Computed values

ordered SrHf<sub>0.5</sub>Zr<sub>0.5</sub>O<sub>3</sub> (Amm2, No. 38) by AM05 (remark: doubtful) => directional harmonic mean hole mass ⟨1/m<sub>h</sub>*⟩⁻¹ 1.336 m_0
Y2ScInN4 (R3m), -1.5% biaxial strain in the (0001) plane by vdW-DF-C09 => directional harmonic mean hole mass ⟨1/m<sub>h</sub>*⟩⁻¹ 0.419 m_0
ordered In<sub>0.25</sub>Al<sub>0.75</sub>As (Pm, No. 6), under an applied pressure of 0.5 GPa by LDA => directional harmonic mean hole mass ⟨1/m<sub>h</sub>*⟩⁻¹ 0.201 m_0
As<sub>3</sub>Ga<sub>5</sub>InP<sub>3</sub> (P3m1, No. 156), under an applied pressure of 4.5 GPa by r2SCAN => directional harmonic mean hole mass ⟨1/m<sub>h</sub>*⟩⁻¹ 0.215 m_0
2H delafossite copper indium oxide, ε_[0001] = +2%, uniaxial by mBJ (remark: doubtful) => directional harmonic mean hole mass ⟨1/m<sub>h</sub>*⟩⁻¹ 3.735 m_0
bixbyite aluminum oxide by PBE (remark: doubtful) => directional harmonic mean hole mass ⟨1/m<sub>h</sub>*⟩⁻¹ 3.006 m_0
potassium iron selenide KFeSe<sub>2</sub> (C2/c, No. 15), -1.5% isotropic strain within the (001) plane by PBEsol (remark: doubtful: the gap is so narrow that the bands may be inverted) => directional harmonic mean hole mass ⟨1/m<sub>h</sub>*⟩⁻¹ 0.932 m_0
C<sub>6</sub>HfSi<sub>3</sub>Zr<sub>2</sub> (P31m, No. 157), in the HfTi<sub>2</sub>Si<sub>3</sub>C<sub>6</sub> lattice by PBE (remark: doubtful) => directional harmonic mean hole mass ⟨1/m<sub>h</sub>*⟩⁻¹ 0.282 m_0
WSSe (Cm) by GLLB-SC => directional harmonic mean hole mass ⟨1/m<sub>h</sub>*⟩⁻¹ 0.766 m_0
thortveitite-type magnesium pyroarsenate (C2/m, No. 12) by r2SCAN => directional harmonic mean hole mass ⟨1/m<sub>h</sub>*⟩⁻¹ 1.388 m_0
SrPbTi2O6 (Imm2), +3% uniaxial strain along [001], other dimensions held by PBE+U => directional harmonic mean hole mass ⟨1/m<sub>h</sub>*⟩⁻¹ 1.207 m_0
PbZrO3 (I4/m) by PBE => directional harmonic mean hole mass ⟨1/m<sub>h</sub>*⟩⁻¹ 1.163 m_0
strontium hafnium tin oxide Sr<sub>2</sub>HfSnO<sub>6</sub> (I4/m, No. 87) by PW91 (remark: doubtful) => directional harmonic mean hole mass ⟨1/m<sub>h</sub>*⟩⁻¹ 2.342 m_0
O<sub>6</sub>PbSnTiZr (Imm2, No. 44), -2.4% isotropic strain within the (001) plane by r2SCAN => directional harmonic mean hole mass ⟨1/m<sub>h</sub>*⟩⁻¹ 0.628 m_0, strain energy E<sub>s</sub> 4.491 meV atom⁻¹, mean in-plane stress σ<sub>∥</sub> (positive = tensile) -2.046 GPa
Ag2CO3 (P21/m), -0.8% uniaxial strain along [010] by WC (remark: doubtful) => directional harmonic mean hole mass ⟨1/m<sub>h</sub>*⟩⁻¹ 1.162 m_0
TiO2 (P42/nmc) by r2SCAN (remark: doubtful) => directional harmonic mean hole mass ⟨1/m<sub>h</sub>*⟩⁻¹ 1.260 m_0; vs measured: TiO2 (anatase, I41/amd): hole mass = 0.8 m_e
Mg2SnSiO6 (R3) by r2SCAN+rVV10 (remark: doubtful) => directional harmonic mean hole mass ⟨1/m<sub>h</sub>*⟩⁻¹ 2.025 m_0
barium yttrium tantalate (P4/mmm, No. 123), under uniaxial strain of +2% in the [110] direction, other dimensions fixed by PBEsol (remark: doubtful) => directional harmonic mean hole mass ⟨1/m<sub>h</sub>*⟩⁻¹ 0.701 m_0
magnesium cadmium zinc selenide Mg<sub>3</sub>CdZn<sub>2</sub>Se<sub>6</sub> (P3m1, No. 156) by r2SCAN => directional harmonic mean hole mass ⟨1/m<sub>h</sub>*⟩⁻¹ 0.508 m_0
ordered BaHf<sub>0.75</sub>Zr<sub>0.25</sub>S<sub>3</sub> (P-1, No. 2), under uniaxial strain of -3% in the [001] direction, other dimensions fixed by r2SCAN => directional harmonic mean hole mass ⟨1/m<sub>h</sub>*⟩⁻¹ 0.406 m_0, strain energy E<sub>s</sub> 11.36 meV atom⁻¹, longitudinal stress in uniaxial tension (+) or compression (−) -4.992 GPa
RbZn2BO3Br2 (R32) by SCAN => directional harmonic mean hole mass ⟨1/m<sub>h</sub>*⟩⁻¹ 2.122 m_0
indium gallium aluminum arsenide InGaAlAs<sub>3</sub> (P6<sub>3</sub>mc, No. 186) by r2SCAN => directional harmonic mean hole mass ⟨1/m<sub>h</sub>*⟩⁻¹ 0.164 m_0, Hill shear modulus 37.88 GPa, Hill Young's modulus E<sub>H</sub> 95.65 GPa, elastic modulus C<sub>11</sub> 121.3 GPa, elastic modulus C<sub>12</sub> 44.79 GPa
MgLaYO4 (I4mm), at 2 GPa by PBEsol (remark: doubtful) => directional harmonic mean hole mass ⟨1/m<sub>h</sub>*⟩⁻¹ 1.655 m_0
ordered Ga<sub>0.5</sub>Al<sub>1.5</sub>O<sub>3</sub> (R3, No. 146), ε_[11-20] = +1%, uniaxial by PBEsol (remark: doubtful) => directional harmonic mean hole mass ⟨1/m<sub>h</sub>*⟩⁻¹ 1.701 m_0
ordered Sn<sub>1.5</sub>Ge<sub>0.5</sub>SiN<sub>4</sub> (Pm, No. 6), +0.8% isotropic strain within the (010) plane by PBE+D3(BJ) (remark: doubtful) => directional harmonic mean hole mass ⟨1/m<sub>h</sub>*⟩⁻¹ 1.983 m_0
ordered CdSe<sub>0.25</sub>Te<sub>0.75</sub> (P3m1, No. 156), +1% isotropic strain within the (0001) plane by PW91 => directional harmonic mean hole mass ⟨1/m<sub>h</sub>*⟩⁻¹ 0.137 m_0
CuAlTe2, sheet by PBEsol (remark: doubtful) => directional harmonic mean hole mass ⟨1/m<sub>h</sub>*⟩⁻¹ 0.358 m_0
ordered Sn<sub>0.25</sub>Ge<sub>0.5</sub>Si<sub>0.25</sub>O<sub>2</sub> (C2/m, No. 12) by r2SCAN+rVV10 => directional harmonic mean hole mass ⟨1/m<sub>h</sub>*⟩⁻¹ 1.383 m_0
ZrS2 (Pca21), +0.75% uniaxial strain along [100] by rev-vdW-DF2 => directional harmonic mean hole mass ⟨1/m<sub>h</sub>*⟩⁻¹ 0.360 m_0
ordered Na<sub>0.5</sub>Li<sub>0.5</sub>PSe<sub>2</sub> (Cm, No. 8), in the NaLiAs<sub>2</sub>Se<sub>4</sub> lattice by mBJ => directional harmonic mean hole mass ⟨1/m<sub>h</sub>*⟩⁻¹ 0.141 m_0
gallium aluminum phosphide GaAl<sub>2</sub>P<sub>3</sub> (C222, No. 21), (010) plane strained biaxially by -3%, remaining dimensions unchanged by LDA => directional harmonic mean hole mass ⟨1/m<sub>h</sub>*⟩⁻¹ 0.296 m_0
strontium aluminum titanium oxide SrAl<sub>2</sub>TiO<sub>6</sub> (P4/mmm, No. 123) by PBEsol => directional harmonic mean hole mass ⟨1/m<sub>h</sub>*⟩⁻¹ 0.618 m_0